Computed values

crystal  space group  system  theory  remark  result  experimental value
rhombohedral barium titanate  R3m  -  DFT (LDA)  -  computed smallest direct gap 2.279 eV  BaTiO3 (P4mm): smallest direct gap = 3.05 eV (298 K, optical absorption)
hexagonal Ta2Hf2CN3  P-6m2  in the Ta2Nb2CN3 lattice  DFT-PBE  -  mean distance to the nearest neighbour 2.207 Å; mean distance from the Hf site to its 6 nearest neighbours 2.237 Å  -
orthorhombic WMoN2  Pmm2  (100)-plane biaxial strain: -3%, cell clamped out of plane  LDA (VWN)  -  density of states within about 0.2 eV of the Fermi level 0.491 states/eV per atom  -
tetragonal Pb2FeNbO6  P4/mmm  -  DFT-PBEsol  doubtful  lattice constant c 7.995 Å  -
tungsten disulfide (WS2)  -  free-standing 2D crystal, biaxial in-plane strain ε = +2%  DFT-r2SCAN  -  energy relative to the unstrained cell 13.36 meV/atom; mean in-plane stress, positive in tension 3.582 N/m  -
tetragonal GaBAs2  P-4m2  in the GaBP2 lattice  DFT-r2SCAN  -  shear modulus (Hill average) 83.24 GPa; Young's modulus (Hill average) 214.9 GPa; elastic constant C11 298.1 GPa; elastic constant C12 76.42 GPa; elastic constant C13 128.9 GPa  -
monoclinic ZnCd2Hg3S3Te3  Cm  (001) in-plane biaxial strain of +1%  Stillinger-Weber (force field)  -  energy relative to the unstrained cell 1.870 meV/atom; mean in-plane stress, positive in tension 1.047 GPa  -
monoclinic LiMnGeO4  P2_1/m  -  DFT-r2SCAN  -  net magnetic moment 0.00 μB per atom  -
trigonal W2Se3Te  P3m1  at a pressure of 4 GPa  rev-vdW-DF2  -  lattice constant a 3.314 Å; lattice constant c 12.79 Å; density 9.998 g/cm³; mean distance to the nearest neighbour 2.566 Å; shortest distance from Te to its first shell of neighbours 2.706 Å; longest distance from Te to its first shell of neighbours 2.706 Å  -
Al2AsSb  R3m  -  DFT-PBEsol  -  density 3.994 g/cm³; mean distance to the nearest neighbour 2.518 Å; lattice constant a 4.188 Å; lattice constant c 20.58 Å; mean distance from the Al site to its 4 nearest neighbours 2.569 Å  -
Ti5C2N3  I4/mmm  -1.5% uniaxial strain along [001]  GFN1-xTB (tight binding)  -  energy relative to the unstrained cell 2.129 meV/atom; uniaxial stress, positive in tension -5.112 GPa  -
monoclinic BaMnAsCl  Cm  (001) in-plane biaxial strain of +1.2%  rev-vdW-DF2  -  lattice constant a 7.540 Å; lattice constant b 4.451 Å; lattice constant c 6.978 Å; density 4.292 g/cm³; mean distance to the nearest neighbour 2.661 Å; shortest distance from As to its first shell of neighbours 2.578 Å  -
monoclinic CdBe3F8  C2/m  -  DFT-PBEsol  -  mean distance from the Be site to its 6 nearest neighbours 1.812 Å  -
trigonal W4SSe7  P3m1  -  DFT (LDA)  -  computed smallest direct gap 1.014 eV  -
trigonal W2SeTe3  P3m1  uniaxial [1-100] strain of -3%  rev-vdW-DF2  -  mean transverse strain 0.580 %  -
rhombohedral LaYSc2O6  R32  -  SevenNet-0 (machine-learned potential)  -  volume 13.2 Å³ per atom  -